Q: What does DFT (r2SCAN) give for PbCdSnS$_{3}$ (space group Imm2, no. 44) (remark: doubtful)?
A: The electron effective mass is 0.26 m_0.

Task: estimate the SOGGA result for Ag$_{2}$AsOF$_{5}$ (space group Imm2, no. 44) (remark: doubtful).
Answer: direction-averaged hole mass m$_{h}$ (harmonic mean) 8.924 m_0

Q: What does revTPSS give for ordered Zr$_{0.5}$Ti$_{0.5}$O$_{2}$ (space group I4$_{1}$md, no. 109) (pressurized to 9 GPa)?
A: The direction-averaged hole mass m$_{h}$ (harmonic mean) is 1.891 m_0.

Task: estimate the WC result for NaHg (space group R-3m, no. 166).
Answer: calculated band-gap energy 0.00 eV

Q: What does M06-HF give for C$_{18}$H$_{12}$Br$_{4}$ (space group P-1, no. 2) (+2.4% equibiaxial strain in (001))?
A: The calculated band-gap energy is 6.80 eV.

Q: What does PET-OMat-S (machine-learned potential) give for ScHf$_{2}$Fe$_{9}$ (space group R-3m, no. 166) (uniaxial strain ε = -1.5% along [0001])?
A: The energy difference ΔE with respect to the unstrained lattice is 1.969 meV per atom and the tension-positive uniaxial stress is -3.128 GPa.

Q: What does rVV10 give for NbVS$_{2}$Se$_{2}$ (space group P-3m1, no. 164) (↑↓↑↓ spin stacking of (0001) planes)?
A: The cell parameter a is 3.407 angstrom, the unit cell dimension c is 12.12 angstrom, the ρ is 4.987 g/cm³ and the avg. NN distance r$_{NN}$ is 2.512 angstrom.

Task: estimate the PET-OMat-S (machine-learned potential) result for Sc$_{2}$CrPt$_{9}$ (space group P4/mmm, no. 123).
Answer: elastic constant C$_{44}$ 110.7 GPa, Poisson's ratio ν$_{H}$ in the Hill approximation 0.305, isotropic aggregate V$_{P}$ 4.301 km/s, transverse elastic wave velocity in the polycrystal 2.278 km/s and Debye temperature Θ$_{D}$ from the average sound velocity 302.8 K

Task: estimate the DFT-PBEsol result for Fe2Pt2Pd5 (space group C2/m) (spins alternating (010) planes).
Answer: magnetic moment 0.00 μ_B/atom

Task: estimate the hybrid DFT (HSE06) result for PbMg$_{2}$Se$_{2}$Te (space group Immm, no. 71).
Answer: calculated band-gap energy 1.07 eV

Q: What does HISS give for InGaMgSe$_{4}$ (space group R3m, no. 160)?
A: The electron effective mass is 0.16 m_0.

Task: estimate the hybrid DFT (HSE06) result for Ag2CaSiSSe3 (space group Cm) (remark: doubtful: it includes the strain energy of another functional's geometry).
Answer: formation energy -0.82 eV per atom